First-principles data

| compound | space group | functional | result |
|---|---|---|---|
| La$_{6}$Ge$_{2}$C | P2$_{1}$/c | r²SCAN | number of 4p electrons per germanium atom in filled states 3.0; occupied Ge 4p band centre relative to E$_{F}$ -1.69 eV; number of 2p electrons per carbon atom in filled states 3.0; occupied C 2p band centre relative to E$_{F}$ -1.99 eV |
| C$_{9}$H$_{5}$ClN$_{2}$O$_{2}$ | P$\bar{1}$ | HSE | theoretical bandgap 3.40 eV |
| Ba2SrIn | I-4 | r²SCAN | In quadrupolar coupling magnitude 94.0 MHz; highest NQR transition frequency for In 15.4 MHz |
| Bi$_{2}$NpO$_{6}$ | Pnnm | r2SCAN+U | net magnetic moment μ 0.11 μB/atom |